Task: estimate the PBEsol result for In5N4Sb (I-4).
Answer: formation energy 0.15 eV per atom

Q: What does HSE06 give for In4RhCu (I422)?
A: The formation energy is -0.29 eV per atom.